DFT results

formula & case & method & remark & result \\
\hline
MnP-type PtSi(010) with a flat, clean surface & 134 Å² surface cell & r²SCAN + Boltzmann transport & this method missed its lab check on pure metals & surface diffuseness 1 − p (0 = fully specular) 0.306; ⟨Δρ·d⟩ per surface, average over current directions, thick film 8.91 μΩ cm nm; Δρ·d per surface, thick-film limit, I ∥ [100] 11.16 μΩ cm nm; Δρ·d per surface, thick-film limit, I ∥ [001] 6.63 μΩ cm nm; surface diffuseness 1 − p of the unrelaxed structure (0 = fully specular) 0.296; slope of film resistivity versus inverse thickness per surface, thick-film limit, if surface scattering were fully diffuse 29.11 μΩ cm nm \\
Al/Ni-terminated Cmmm Ni5Al3(001) with a flat, clean surface & cut with its top layer 1.86 Å above the next (Al/Ni) layer, termination variant 1, primitive surface cell, with the a axis shorter than b & r²SCAN + Boltzmann transport & this method missed its lab check on pure metals & surface diffuseness 1 − p (0 = fully specular) 0.303; ⟨Δρ·d⟩ per surface, average over current directions, thick film 8.84 μΩ cm nm; Δρ·d per surface, thick-film limit, I ∥ [100] 8.29 μΩ cm nm; Δρ·d per surface, thick-film limit, I ∥ [010] 9.40 μΩ cm nm; surface diffuseness 1 − p of the unrelaxed structure (0 = fully specular) 0.252; slope of film resistivity versus inverse thickness per surface, thick-film limit, if surface scattering were fully diffuse 29.17 μΩ cm nm \\
hcp Ru(101̄0) with a C coverage of 7.6 atoms/nm², randomly deposited and annealed & mean of 2 samples, cut with its top layer 0.78 Å above the next, 92 Å² surface cell & LAK + Boltzmann transport & the same calculation in r2SCAN missed its lab check & surface diffuseness 1 − p (0 = fully specular) 0.775; ⟨Δρ·d⟩ per surface, average over current directions, thick film 5.24 μΩ cm nm; Δρ·d per surface, thick-film limit, I ∥ [12̄10] 6.90 μΩ cm nm; Δρ·d per surface, thick-film limit, I ∥ [0001] 3.59 μΩ cm nm \\
fcc Ir(111) surface with one H adatom per surface cell & 102 Å² surface supercell & LAK + Boltzmann transport & the same calculation in r2SCAN missed its lab check & surface diffuseness 1 − p (0 = fully specular) 0.595; excess resistivity × film thickness per surface, thick-film limit 3.52 μΩ cm nm; non-specular (diffuse) scattering cross section per defect 12.0 Å²; defect contribution to resistivity times film thickness, relative to the clean surface and normalized to 1 defect/nm² 0.71 μΩ cm nm \\